We ran r2SCAN on Tb3FeGaS7 (P63) and found that its conduction-band density-of-states effective mass is 6.7 m_0, its Nc at 300 K is 4.3e+20 cm^-3, its separation between the lowest conduction band and the next one of the same spin is 0.21 eV, its hole effective mass mh* is 4.1 m_0, its hole DOS mass mdh is 4.1 m_0 and its 300 K effective density of valence-band states NV is 2e+20 cm^-3.
We ran r2SCAN+rVV10 on Ag3Cl4F (Cc) and found that its number of electrons in occupied 4d states per Ag atom is 9.6, its VBM-referenced center of mass of the occupied Ag 4d partial DOS is -2.82 eV, its number of electrons in occupied 3p states per Cl atom is 5.5, its VBM-referenced center of mass of the occupied Cl 3p partial DOS is -2.88 eV, its number of electrons in occupied 2p states per F atom is 5.7 and its VBM-referenced center of mass of the occupied F 2p partial DOS is -3.78 eV.
We ran r2SCAN on Ru₂Am₂O₇ (No. 227) and found that its density of states at the Fermi energy including spin-orbit interaction is 0.32 per eV per atom.
We ran r2SCAN on Zn₂AgIr (No. 123) and found that its volume-normalised absorption cross-section of a small spherical particle in water over 400–700 nm is 20 μm²/μm³ and its volume-normalised absorption cross-section of a small spherical particle in water over 700–1350 nm is 7.2 μm²/μm³.
When RhGeTe (No. 14) is calculated with r2SCAN, the effective mass mn* for electrons 6° away from [101̄] is 0.29 m_0, the effective mass of electrons along the crystallographic b axis is 0.34 m_0 and the effective mass mn* for electrons 6° away from [101] is 0.59 m_0.
We ran r2SCAN shifted to the HSE06 gap on CrAsSe (No. 198) and found that its long-wavelength limit of the optical refractive index n∞ is 3.65, its electronic dielectric constant is 13.3, its n at 589 nm is 5.19, its direct absorption edge (α = 1 μm⁻¹) is 1.88 eV, its theoretical absorption edge offset above Eg is 0.38 eV and its direct absorption edge (α = 10 μm⁻¹) is 2.11 eV.
When ZnIrSc₃ (No. 63) is calculated with r2SCAN, the Zn-site Vzz is -0.15 ×10²¹ V/m², the quadrupole asymmetry parameter for zinc is 0.40, the abs(CQ) for Zn is 0.437 MHz and the Zn NQR frequency ν_NQR (highest line) is 0.127 MHz.
We ran r2SCAN+U shifted to the HSE06 gap on UNaCl₅ (No. 15) and found that its refractive index at 5° from [001] at a wavelength of 589 nm is 1.67, its refractive index nb at 589 nm is 1.73 and its index of refraction at 589 nm approximately perpendicular to the bc-plane is 1.74.
We ran r2SCAN on Sr2ZnGa2 (C2/m) and found that its partial DOS of Sr 4d states at EF per eV and Sr atom is 0.55, its partial DOS of Zn 3d states at EF per eV and Zn atom is 0.011, its partial DOS of Ga 4s states at EF per eV and Ga atom is 0.023 and its partial DOS of Ga 4p states at EF per eV and Ga atom is 0.72.
We ran r2SCAN on Sn₁₄Ni₃La₆ (No. 25) and found that its NN Ni–Sn separation is 2.51 angstrom, its nearest-neighbour spacing d(Sn–Sn) is 2.89 angstrom and its NN La–Sn separation is 3.26 angstrom.
We ran r2SCAN on Sn₃In₂ZnAu₄ (No. 156) and found that its width of the hyperbolic region is 0.00 eV and its average interband ε₂ between 800 and 2500 nm is 53.
We ran r2SCAN on 99Ru Mössbauer spectroscopy of Ir₂RuNi₂ (No. 71) and found that its Ru Mössbauer isomer shift with respect to ruthenium metal is -0.07 mm/s, its quadrupole coupling eQV_zz at the Ru site is 0.19 mm/s, its Ru-site Vzz is 2.51 ×10²¹ V/m² and its quadrupole asymmetry parameter for ruthenium is 0.18.
We ran r2SCAN on Fe₈V₄La (No. 139) and found that its volume magnetization μ0M is 0.70 T and its spin polarisation at the Fermi level is 41 %.
We ran r2SCAN on Ga₄W (No. 229) and found that its percentage of solar radiation absorbed by an opaque slab is 58 %, its T_vis of a 10 nm film is 27 % and its average interband ε₂ between 800 and 2500 nm is 11.
We ran r2SCAN on Ag(OH)F (P212121) and found that its average Bader volume per Ag atom is 15.5 Å^3, its average Bader volume per O atom is 13.2 Å^3, its average Bader volume per H atom is 1.4 Å^3 and its average Bader volume per F atom is 13.5 Å^3.
We ran r2SCAN on AmB₂O₄Cl (No. 2) and found that its E_hull is 16 meV per atom, its cohesive energy is 6.14 eV per atom, its ρ_calc is 5.84 g/cm3 and its spin-orbit-corrected formation energy per atom is -2.743 eV per atom.